DFT results

formula; space group; system; functional; result
rhombohedral NbV2C2; R-3m, No. 166; (11-20) face, 9.0 Å film; r2SCAN; density of electronic states g(E) within roughly 0.2 eV on either side of the Fermi level 0.657 states/eV per atom
tetragonal Zr4NiP; P4/mcc, No. 124; (101) face, 6.1 Å film; PBEsol; density of electronic states g(E) within roughly 0.2 eV on either side of the Fermi level 1.127 states/eV per atom
tetragonal AgSn5Sb4; I4/mmm, No. 139; (100) face, 12.0 Å film; HISS; density of electronic states g(E) within roughly 0.2 eV on either side of the Fermi level 0.304 states/eV per atom
tetragonal Zr2WGe2; P4/mbm, No. 127; -; BLYP; density of electronic states g(E) within roughly 0.2 eV on either side of the Fermi level 0.325 states/eV per atom
monoclinic PdCo3SiGe3; Cm, No. 8; (010) face, 8.9 Å film; HSE06; density of electronic states g(E) within roughly 0.2 eV on either side of the Fermi level 0.267 states/eV per atom
hexagonal SrTiSn3; P6_3/mmc, No. 194; (11-20) face, 3.5 Å film; vdW-DF-cx; density of electronic states g(E) within roughly 0.2 eV on either side of the Fermi level 1.594 states/eV per atom
monoclinic CoMnS3; P2_1/m, No. 11; (100) face, 17.0 Å film; PBEsol; "density of electronic states g(E) within roughly 0.2 eV on either side of the Fermi level 0.532 states/eV per atom; spin polarization around the Fermi energy -1.89 %; maximum local spin moment 2.608 μ_B"
trigonal Fe5Si; P-3m1, No. 164; -; HSE06; "density of electronic states g(E) within roughly 0.2 eV on either side of the Fermi level 0.373 states/eV per atom; spin polarization around the Fermi energy -37.76 %; maximum local spin moment 2.908 μ_B"
V4Mo5; I4/mmm; -; r2SCAN+SOC; density of electronic states g(E) within roughly 0.2 eV on either side of the Fermi level 0.654 states/eV per atom
orthorhombic Ni2Zr2Ge3; Cmcm, No. 63; (110) face, 7.6 Å film; HISS; density of electronic states g(E) within roughly 0.2 eV on either side of the Fermi level 0.397 states/eV per atom
tetragonal Pd2Au2Bi; P4/mbm, No. 127; -; MVS; density of electronic states g(E) within roughly 0.2 eV on either side of the Fermi level 0.445 states/eV per atom
tetragonal MgAu2Bi; P4/mmm, No. 123; (110) face, 9.7 Å film; HSE06; density of electronic states g(E) within roughly 0.2 eV on either side of the Fermi level 0.267 states/eV per atom
hexagonal Au2Cu; P-62m, No. 189; (10-10) face, 13.0 Å film; PBEsol; density of electronic states g(E) within roughly 0.2 eV on either side of the Fermi level 0.326 states/eV per atom
hexagonal Y6PdBi2; P-62m, No. 189; -; r2SCAN+D3(BJ)-ATM; density of electronic states g(E) within roughly 0.2 eV on either side of the Fermi level 1.325 states/eV per atom
Sc3Ta2NbC6; -; (010)-oriented film, about 14 Å thick ({11-20} on the underlying hexagonal axes), with Hf for the outermost Sc; HSE06; density of electronic states g(E) within roughly 0.2 eV on either side of the Fermi level 0.192 states/eV per atom
fcc Ir; Fm-3m; (311) surface, 6.9 Å film; r2SCAN; density of electronic states g(E) within roughly 0.2 eV on either side of the Fermi level 1.213 states/eV per atom